Computed values

Q: What does DFT-HSE06 give for TaNiGa (space group P31m)?
A: The N(E) within ~0.4 eV of E_F is 0.318 states/eV per atom.

Task: estimate the B3LYP result for Cs4Na2Li2Te3Se (space group Fmm2).
Answer: theoretical energy gap 3.53 eV

Q: What does DFT-PBEsol give for the (10-10) surface plane of FePt2 (space group P-62m) (d_slab = 12.7 Å)?
A: The workfunction is 5.21 eV.

Task: estimate the DFT-PBEsol result for CoCrAs2 (space group Pmn21).
Answer: N(E) within ~0.2 eV of E_F 0.570 states/eV per atom, near-E_F spin polarization -48.89 %, Voigt–Reuss–Hill shear modulus 80.96 GPa, E_VRH 205.5 GPa, largest on-site spin moment 1.897 μB and Poisson's ratio (Hill) 0.269

Task: estimate the SevenNet-0 (machine-learned potential) result for Fe substituting for Ge in alpha-GeSe (space group Pnma) (1 in 16) (remark: doubtful: it includes the strain energy of another functional's geometry).
Answer: ΔE_sub 1.35 eV

Task: estimate the DFT-HSE06 result for the V(Ba) (q = 0) defect in BaMgPdZn (space group R3m) (calculated in a cell of 32 atoms).
Answer: N(E) within ~0.4 eV of E_F 0.449 states/eV per atom

Q: What does DFT-r2SCAN give for K2Ti2O5 (potassium dititanate) (space group C2/m)?
A: The formation enthalpy is -2.92 eV per atom.

Q: What does PET-OMat-S+D3(BJ) (machine-learned potential) give for the Cd(Zn) (q = 0) defect (next to 3 S and 1 Se) in Cd3Zn3S2Se4 (space group P3m1) (48-atom supercell, referenced to the pure elements)?
A: The defect formation energy is 0.06 eV.

Task: estimate the HISS result for Os substituting for Fe in FePd5Au2 (space group I4/mmm) (1 in 4).
Answer: N(E) within ~0.4 eV of E_F 0.426 states/eV per atom, near-E_F spin polarization 0.80 %, total spin moment m_s of the cell 0.240 μB and largest on-site spin moment 3.943 μB

Q: What does HISS give for Cd6S5Se (space group C222)?
A: The electron effective mass is 0.18 m0.

Task: estimate the DFT-PBEsol result for the (010) surface of HfTi2CrC4 (space group C2/m) (6.1 Å film).
Answer: N(E) within ~0.2 eV of E_F 0.388 states/eV per atom and largest on-site spin moment 0.000 μB

Task: estimate the DFT-r2SCAN result for the (010) surface plane of La2PtSi2 (space group C2/m) (d_slab = 8.6 Å).
Answer: N(E) within ~0.2 eV of E_F 0.641 states/eV per atom

Q: What does HSE06+D3(BJ) give for the Zr(Nb) defect (site 3 of 3) in 4Ha-niobium(IV) selenide (site fraction 1/12) (remark: doubtful: it includes the strain energy of another functional's geometry)?
A: The ΔE_sub is -0.81 eV.

Task: estimate the DFT-PBEsol result for the V(B) (q = 0) defect (site 1 of 2) in ErAl3B4O12 (space group R32) (calculated in a cell of 40 atoms).
Answer: average outward displacement of the defect's nearest neighbors 0.018 Å and maximum atomic displacement in the host lattice 0.033 Å

Task: estimate the SevenNet-l3i5 (machine-learned potential) result for ordered AgTa0.5Nb0.5O3 (space group P4/mmm).
Answer: volume 12.9 Å³ per atom

Task: estimate the DFT-PBEsol result for the V(Nb) (q = 0) defect in NbFeIrAl (space group F-43m) (calculated in a cell of 32 atoms).
Answer: N(E) within ~0.4 eV of E_F 0.545 states/eV per atom, near-E_F spin polarization 46.03 %, total spin moment m_s of the cell 2.804 μB and largest on-site spin moment 0.568 μB

Q: What does DFT-PBEsol give for Hg substituting for In (site 1 of 2) in In2PbBr6 (space group R3) (1 in 8)?
A: The theoretical largest gap near E_F is 1.380 eV and the theoretical occupied-unoccupied gap is 0.000 eV.

Q: What does DFT-HSE06 give for ordered Hf0.75Zr0.25CoNiZn (space group P-43m)?
A: The theoretical energy gap is 0.00 eV.

Task: estimate the N12 result for the V(Co) (q = 0) defect (site 2 of 2) in Co4PtNi3 (space group Pmma) (calculated in a cell of 32 atoms).
Answer: N(E) within ~0.4 eV of E_F 1.236 states/eV per atom, near-E_F spin polarization -69.90 %, total spin moment m_s of the cell 33.82 μB and largest on-site spin moment 1.723 μB

Task: estimate the MACE-MPA-0 (machine-learned potential) result for Y2Lu2S3O4 (space group Amm2).
Answer: volume 16.7 Å³ per atom

Task: estimate the DFT-PBEsol result for a (001) film of Co2Ni (about 10 Å thick ({100} on the underlying cubic axes), with Fe for the outermost Co).
Answer: theoretical energy gap 0.00 eV

Q: What does DFT-HSE06 give for the N(O) defect (site 1 of 2) in KNaWO2F4 (space group P4/nmm) (N doping level: 12.5%)?
A: The theoretical largest gap near E_F is 2.563 eV, the theoretical occupied-unoccupied gap is 2.563 eV, the total spin moment m_s of the cell is 1 μB and the largest on-site spin moment is 0.529 μB.

Task: estimate the DFT-r2SCAN result for CrGaF4 (space group C2/c).
Answer: largest on-site spin moment 2.553 μB

Task: estimate the DFT-r2SCAN result for the (100) surface plane of Cs2MoOBr5 (space group I4mm) (d_slab = 15.0 Å).
Answer: γ_surf 0.10 J m-2

Q: What does HISS give for ZrMoO4 (space group Cmmm)?
A: The net magnetization is 0.33 μB/atom.

Q: What does DFT-HSE06 give for the (100) surface plane of Ga3AlBAs5 (space group Imm2) (d_slab = 5.8 Å) (remark: doubtful: the k-mesh, or the interpolation on it, may be too coarse)?
A: The workfunction is 5.15 eV.

Q: What does DFT-HSE06 give for ordered Sb8Te2.5Se0.5 (space group P2/m)?
A: The theoretical energy gap is 0.00 eV.

Q: What does DFT (LDA) give for Sc4CSe2S (space group I-4m2)?
A: The formation enthalpy is -1.58 eV per atom.

Q: What does r2SCAN+D3(BJ)-ATM give for a two-dimensional crystal of TaOI2?
A: The EA is 4.03 eV.

Q: What does rVV10 give for the S(Se) (q = 0) defect (site 3 of 3) in Pt3TeS2Se3 (space group Cm) (calculated in a cell of 27 atoms)?
A: The N(E) within ~0.4 eV of E_F is 0.277 states/eV per atom.

Task: estimate the SCAN+rVV10 result for HfSn3S5Se3 (space group Pm).
Answer: electron effective mass 0.48 m0

Q: What does DFT (LDA) give for the (110) surface plane of Sc5RhGa4 (space group P4/mmm) (d_slab = 9.3 Å) (remark: doubtful: it includes the strain energy of another functional's geometry)?
A: The γ_surf is 1.52 J m-2.